First-principles data

Crystal & Space group & Case & lab value & Method & Remark & Work function Φ [eV] \\
\hline
orthorhombic Ga1 Rh3 & Pmmn, No. 59 & (100) slab, 6.6 Å film & - & r²SCAN+SOC & - & 4.81 \\
tetragonal Au2 In1 & I4/mcm, No. 140 & (101) slab, 9.1 Å film & - & r2SCAN & - & 4.57 \\
hexagonal As1 Hf2 & P-62m, No. 189 & (10-10) slab, 6.2 Å film & - & PBEsol & - & 3.83 \\
InSiTe3 & - & P substituting for Si in a sheet, 1 in 6 & - & r2SCAN & - & 4.41 \\
Sc2MnC2 & C2/m & (010) surface, 9.3 Å film & - & HSE06 & doubtful & 3.85 \\
Al1 Y2 Zn2 & - & (100) thin film, about 10 Å thick (on the ordered crystal's own axes), with Sc for the outermost Y & - & HSE06 & - & 3.24 \\
tetragonal Ir1 Pt1 & P4/nmm, No. 129 & (100) slab, 9.6 Å film & - & r2SCAN & - & 5.05 \\
ZrCoGe & Pnma & (001) surface, 7.1 Å film & - & LDA & - & 3.76 \\
tetragonal Al1 Fe5 Si4 & P4/mmm, No. 123 & (101) slab, 8.1 Å film & - & r2SCAN & doubtful: this method may have relaxed the cell to another structure than the given one & 4.77 \\
Ti6Bi2P & P-62m & (10-10) surface, 12.5 Å film & - & r²SCAN+D3(BJ) & - & 3.97 \\
tetragonal Rh8 Ru1 & I4/mmm, No. 139 & (100) slab, 16.0 Å film & - & MS0 & - & 4.40 \\
orthorhombic Al8 Fe1 Rh2 & Immm, No. 71 & (001) slab, 5.3 Å film & - & r2SCAN & not the ground state & 4.35 \\
orthorhombic ordered LaSe$_{0.5}$S$_{0.5}$Te$_2$ & Amm2, No. 38 & ultrathin sheet, 2 layers & - & optB88-vdW & doubtful: the differences between the cells may be largely numerical noise or rounding & 5.17 \\
orthorhombic Co1 Si1 & Pnma, No. 62 & (100) slab, 7.9 Å film & Co1 Si1 (P213): work function = 4.87 eV (polycrystal) & rMS-RPBEl & - & 4.80 \\
tetragonal Ag1 Hf1 Pd2 & P4/mmm, No. 123 & (110) slab, 4.8 Å film & - & r2SCAN & - & 4.23 \\
tetragonal Al1 Mg4 Sn1 & P4/mmm, No. 123 & (101) slab, 11.6 Å film & - & PBEsol & - & 3.71 \\